First-principles data

PBEsol+D3(BJ) run on Ba4As2S [Fd-3m] finished: average electron effective mass = 0.43 m_e
DFT (r2SCAN) run on Zr3PtPd2Zn3 [P-62m] finished: atomic volume = 17.4 Å³/atom
hybrid DFT (HSE06) run on Y2ZrRh3 [P-3m1] finished: near-Fermi-level density of states (DOS, window half-width ≈ 0.2 eV) = 0.511 states/eV per atom
MS1 run on Fe5Co7Pt2 [C2/m], neutral Co-on-Fe antisite (next to 8 Co), 28-atom cell finished: near-Fermi-level density of states (DOS, window half-width ≈ 0.4 eV) = 0.606 states/eV per atom, spin polarization near EF = -51.81 %, total spin magnetic moment of the cell = 55.82 Bohr magnetons, largest local spin magnetic moment μ_spin = 2.969 Bohr magnetons
r2SCAN+SOC run on RuSr3C4(010) slab [C2/m, monoclinic], film thickness 9.4 Å finished: near-Fermi-level density of states (DOS, window half-width ≈ 0.2 eV) = 0.620 states/eV per atom
DFT (r2SCAN) run on Cu4NiCo [P3m1, trigonal] finished: near-Fermi-level density of states (DOS, window half-width ≈ 0.2 eV) = 0.583 states/eV per atom, spin polarization near EF = -51.49 %, largest local spin magnetic moment μ_spin = 1.922 Bohr magnetons
optB88-vdW run on SnAg2SbTe4 [P2/m, monoclinic] finished: near-Fermi-level density of states (DOS, window half-width ≈ 0.4 eV) = 0.334 states/eV per atom
hybrid DFT (HSE06) run on BaSrMn2F12 [R-3m] finished: calculated band gap = 5.21 eV
hybrid DFT (HSE06) run on Al6Au2Pd [Immm, orthorhombic] finished: near-Fermi-level density of states (DOS, window half-width ≈ 0.2 eV) = 0.280 states/eV per atom
DFT (r2SCAN) run on AlCoTaLi(110) slab [F-43m, cubic], film thickness 4.2 Å finished: workfunction = 3.30 eV
DFT (r2SCAN) run on Au8PdMg2(001) slab [C2/m, monoclinic], film thickness 18.6 Å finished: near-Fermi-level density of states (DOS, window half-width ≈ 0.2 eV) = 0.293 states/eV per atom
r2SCAN+D3(BJ) run on In2SeS [P-3m1, trigonal], neutral In antisite on the S site (In_S), 32-site supercell finished: mean radial shift ⟨Δr⟩ of the defect's first neighbours (negative if inward) = 0.006 Å, maximum displacement of a host atom from its unrelaxed position = 0.167 Å
rVV10 run on VSnS2Se2 [Cm], Sb substituting for Se (next to 1 Sn and 2 V), 1 in 12 finished: energy of substitution = 0.47 eV
DFT (r2SCAN) run on VTi2HfO8, slab model of the (001) surface, with a thickness of about 10 Å, orientation given in the ordered crystal's own axes finished: near-Fermi-level density of states (DOS, window half-width ≈ 0.2 eV) = 0.118 states/eV per atom, spin polarization near EF = 94.54 %, largest local spin magnetic moment μ_spin = 0.943 Bohr magnetons
hybrid DFT (HSE06) run on Zn4Mg6Ba [P-6m2, hexagonal], neutral native Ba interstitial (Ba_i), 33-atom cell, μi = μi(pure element) (remark: doubtful: it includes the strain energy of another functional's geometry) finished: E_form = 2.83 eV
MACE-MPA-0 (machine-learned potential) run on Nb4BSi [P4/mcc, tetragonal] finished: bulk modulus B0 = 212 GPa